Crystal	Space group	System	Functional	Remark	Result
Pb3Mg2S4Se	R-3m, rhombohedral	-	PET-MAD-S 1.6 (machine-learned potential)	-	elastic modulus C44 41.56 GPa; Poisson's ratio νH in the Hill approximation 0.273; isotropic aggregate VP 4.093 km/s; transverse acoustic velocity vT in polycrystalline form 2.289 km/s; elastic Debye temperature θD 264.9 K
CuCo6Ti5(001) surface	Immm, orthorhombic	thickness t = 18.1 Å	vdW-DF-cx	doubtful: it includes the strain energy of another functional's geometry	surface energy 2.67 J m-2
anatase TiO2	-	H on the O site (H_O), x_H = 12.5%	r2SCAN+rVV10	-	net spin magnetization integrated over the cell 0.967 Bohr magnetons; maximum spin magnetic moment on a single atom 0.237 Bohr magnetons
Al4NiRh3	P4/mmm, tetragonal	neutral Al antisite on the Ni site (Al_Ni), calculated in a cell of 32 atoms	r2SCAN	-	mean outward NN displacement Δr around the defect 0.096 Å; greatest distance moved by any host atom 0.096 Å